Simulation summary

GGA-PBEsol predicts that Ni1 Os2 W1 in P4/mmm (in the unit cell of WFe2Ni) has a bulk modulus of 699 GPa.

GGA-PBEsol predicts that Ag3 As1 S4 in Pmn2_1 ((100) in-plane biaxial strain of +2%) has a computed band gap of 0.24 eV.

rev-vdW-DF2 predicts that Ag2 Cl6 Sn1 in R-3 ((0001) in-plane biaxial strain of -3%, no out-of-plane cell relaxation) has a computed band gap of 1.58 eV.

r²SCAN gives F2 O3 Pb2 Ti1 in P4/nmm (remark: doubtful: two programs disagree under PBEsol) a hole mass (harmonic mean over directions) of 1.470 m_e.

rMGGAC predicts that Hf2 S6 V1 in R-3 (at 1 GPa) has a spin polarisation near the Fermi level of 89.00 % and a largest spin moment on one atom of 1.269 μB.

BEEF-vdW predicts that Nb2 Se8 W1 Zr1 in Pmm2 has a density of states within about 0.4 eV of the Fermi level of 0.578 states/eV per atom.

PET-OMat-S (machine-learned potential) gives Zr6MnSn2 in P-62m (at 2 GPa) a volume of 21.2 Å³ per atom.

PET-OMat-S (machine-learned potential) predicts that MnCo3Ni12 in P4/mmm has a volume of 10.9 Å³ per atom.

r²SCAN predicts that palmierite-type Ba3V2O8 (ε_[1-100] = +1%, uniaxial) has an onset of strong absorption (10 per μm) of 4.340 eV, a reflectance at 589 nm of 12.88 %, a refractive index at 589 nm of 2.119, an extinction coefficient at 589 nm of 0.000, a refractive index at 193 nm of 2.132 and an extinction coefficient at 193 nm of 0.916.

rMS-RPBEl predicts that Mg1 Ru4 Ti3 in R-3m (in the unit cell of MgTi3Fe4) has a density of states within about 0.2 eV of the Fermi level of 0.677 states/eV per atom.

r²SCAN gives Au5 Mn1 in Pmmn (ferromagnetic) a lattice constant a of 3.949 Å, a lattice constant b of 8.882 Å, a lattice constant c of 5.896 Å, a density of 16.70 g/cm³ and a mean distance to the nearest neighbour of 2.847 Å.

r²SCAN gives Na2 S2 Sb1 Sc1 Se2 in P2/m a computed band gap of 1.45 eV.